## wurtzite BeO in P63mc, vacancy of O next to interstitial H, charge +1, C3v symmetry
RPBE at r²SCAN's lattice results
remark: the H fills the vacancy
⟨d(H–Be)⟩ over 3 Be neighbors of the defect H: 1.763 angstrom